{"compound": "MgLa2Zn3Ga4", "space_group": "C222", "system": "Sn atom occupying a Ga lattice site (site 2 of 3), substituted fraction x = 1/12", "method": "HSE06", "density of states within about 0.4 eV of the Fermi energy [states/eV per atom]": 0.267}
{"compound": "HfP2O6F2", "space_group": "P-3m1", "method": "HSE06+D3", "calculated smallest direct gap [eV]": 6.740}